DFT results

reaction Ru(cymene)(chd)* → Ru(cyclo[C(C(CH3)2)CHCHC(CH3)CHCH])(chd)* + H* on Ru(0001) precovered with 10.1 H per nm², 1.59 nm² cell, chd: 1,3-cyclohexadiene, cymene: p-cymene / RPBE//rev-vdW-DF2 (remark: the search may have missed a lower arrangement of the layer; the reactant is unbound in this method, so this means little) / forward activation barrier from the adsorbed reactant: 0.54 eV
surface reaction cyclo[C(C)CHCHCHCH](ads) → cyclo[C(C)CCHCHCH](ads) + H(ads) on Ir(111) / rev-vdW-DF2 (remark: this method missed its lab check) / forward activation barrier from the adsorbed reactant: 0.98 eV
CH3NH* → CH3N* + H* on the N-terminated ε-TaN(10-11) surface / rev-vdW-DF2 (remark: this method missed its lab check) / forward activation barrier from the adsorbed reactant: 0.81 eV
the reaction CH3OH* → CH3* + OH* on Mo(110) precovered with 6.2 Br per nm², 1.12 nm² cell / rev-vdW-DF2 (remark: this method missed its lab check on clean surfaces' barriers; a structure isn't fully relaxed) / forward activation barrier from the adsorbed reactant: 1.45 eV / Ea of the reverse step, with the products adsorbed apart as the reference: 2.82 eV / TS energy vs. gas-phase reactant: 0.63 eV / transition-state energy relative to that on the clean surface, both referenced to the gas phase: 0.45 eV
surface reaction CH3CH(CH2)NC(CH3)NCH(CH3)CH3_ads → CH3CH(CH)NC(CH3)NCH(CH3)CH3_ads + H_ads on single-crystal Co(0001) / rev-vdW-DF2 (remark: this method missed its lab check) / forward activation barrier from the adsorbed reactant: 0.54 eV
the reaction CH3CH2CH2* → CH3CH2CH* + H* on Si-terminated TiSi(210) (axes b < c < a) / RPBE//rev-vdW-DF2 (remark: the barrier may be too low, as DFT didn't follow the whole path) / forward activation barrier from the adsorbed reactant: 0.73 eV
reaction Sc(MeCp)* → Sc(cyclo[C(CH2)CHCHCHCH])* + H* on Al/Sc-terminated Al3Sc(111) / RPBE//rev-vdW-DF2 (remark: the barrier may be too low, as DFT didn't follow the whole path) / forward activation barrier from the adsorbed reactant: 1.14 eV
C2H6* dissociation to 2 CH3* on the Hf/N termination of HfN(100) / rev-vdW-DF2 (remark: this method missed its lab check; the program warned about an electronic state) / forward activation barrier from the adsorbed reactant: 2.23 eV / TS energy vs. gas-phase reactant: 1.93 eV